DFT results

At the optB88-vdW//r2SCAN+rVV10 level, the reaction Ru(tmm)(CO)3 → Ru(tmm)(CO)2* + CO (Ru(tmm)(CO)3 = tricarbonyl(trimethylenemethane)ruthenium) at a full inhibitor layer of butylphosphonic acid (bound by BuPO3H2 + OH* → PC4H10O3* + H2O; 3.4 per nm²) on amorphous SiO2 surface with an OH density of 4.1 nm⁻² (cell footprint 1.45 nm²) (remark: not checked against measurements; from a constrained structure, not a true saddle; one patch of a glass that a learned potential made; the slab has a lower form) shows a TS energy relative to separated reactants of 2.84 eV, a barrier height measured from the adsorbed state of 3.81 eV and a ΔETS = ETS(with inhibitor) − ETS(without inhibitor), best site on each surface of 2.13 eV. According to optB88-vdW//r2SCAN+rVV10, the reaction [C6H5N]H* + SiH3(NiPr2) → [C6H5N]SiH3* + HNiPr2 (SiH3(NiPr2) = (diisopropylamino)silane) at a full inhibitor layer of aniline (bound by aniline → C6H6N* + ½ H2; 5.4 per nm²) on clean Cu(111) surface (cell footprint 1.48 nm²) (remark: not checked against measurements; from a constrained structure, not a true saddle) has a TS energy relative to separated reactants of 6.18 eV and a barrier height measured from the adsorbed state of 6.77 eV. According to ωB97M-V//r2SCAN+rVV10, the reaction [C6H5S]* + HfCp(NMe2)3 → NMe2* + [C6H5S]Hf(C5H5)(NMe2)2 (HfCp(NMe2)3 = (cyclopentadienyl)tris(dimethylamido)hafnium) at a full inhibitor layer of benzenethiol (bound by PhSH + NH2* → C6H5S* + NH3; 3.4 per nm²) on a-Si3N4 surface bearing 4.3 NH2 groups and 4.3 NH groups per nm² (cell footprint 1.16 nm²) (remark: not checked against measurements; from a constrained structure, not a true saddle; its edge-sharing tetrahedra may be unusually reactive; one patch of a glass that a learned potential made; the slab has a lower form) has a TS energy relative to separated reactants of 4.79 eV and a barrier height measured from the adsorbed state of 5.68 eV. According to RPBE//r2SCAN+rVV10, the reaction MoCl5 → MoCl4* + Cl* on disordered RuO2 layer on Ru(0001), with 3.8 OH per nm² (a model of ruthenium's native oxide) (1.57 nm² cell) (remark: r2SCAN+rVV10 missed its lab check on barriers; a lower path may exist; its electronic state is in doubt; one patch of a glass that a learned potential made; other bonds change too) has a TS energy relative to separated reactants of -0.30 eV. According to rev-vdW-DF2//r2SCAN+rVV10, the reaction HfCp(NMe2)3 → Hf(C5H5)(NMe2)2* + NMe2* (HfCp(NMe2)3 = (cyclopentadienyl)tris(dimethylamido)hafnium) at a full inhibitor layer of 2,2,6,6-tetramethyl-3,5-heptanedione (enol) (bound by Hthd → C11H19O2* + ½ H2; 1.9 per nm²) on clean Ru(0001) surface (cell footprint 1.57 nm²) (remark: not checked against measurements; from a constrained structure, not a true saddle; the inhibitors move aside, over an unknown barrier) has a TS energy relative to separated reactants of 4.07 eV, a barrier height measured from the adsorbed state of 4.67 eV and a ΔETS = ETS(with inhibitor) − ETS(without inhibitor), best site on each surface of 5.85 eV. At the ωB97M-V//r2SCAN+rVV10 level, the reaction Mo(CO)6 → Mo(CO)5* + CO at a full inhibitor layer of isopropanol (bound by iPrOH + OH* → C3H7O* + H2O; 3.6 per nm²) on amorphous Al2O3 surface with an OH density of 7.2 nm⁻² (cell footprint 1.11 nm²) (remark: not checked against measurements; a surface atom is drawn up, over an unknown barrier; from a constrained structure, not a true saddle; one patch of a glass that a learned potential made; the slab has a lower form) shows a TS energy relative to separated reactants of 4.01 eV and a barrier height measured from the adsorbed state of 4.59 eV. At the rev-vdW-DF2//r2SCAN+rVV10 level, the reaction RuO4 → RuO3* + O* at a full inhibitor layer of butylamine (bound by BuNH2 → C4H10N* + ½ H2; 5.6 per nm²) on bare (100) face of TiN (cell footprint 1.78 nm²) (remark: not checked against measurements; an unconfirmed saddle; its electronic state is in doubt; other bonds change too; the inhibitors move aside, over an unknown barrier) shows a TS energy relative to separated reactants of -4.45 eV and a ΔETS = ETS(with inhibitor) − ETS(without inhibitor), best site on each surface of 1.17 eV. At the r2SCAN+rVV10 level, the reaction [CH2O]* + Mo(cht)(CO)3 → [CH2O]Mo(cht)(CO)2* + CO (Mo(cht)(CO)3 = tricarbonyl(cycloheptatriene)molybdenum) at a full inhibitor layer of trimethoxy(propyl)silane (bound by Si(nPr)(OMe)3 → SiC5H13O2* + CH2O* + ½ H2; 2.0 per nm²) on clean W(110) surface (cell footprint 1.48 nm²) (remark: not checked against measurements; from a constrained structure, not a true saddle; the constraint may raise the top) shows a TS energy relative to separated reactants of 1.58 eV and a barrier height measured from the adsorbed state of 2.46 eV.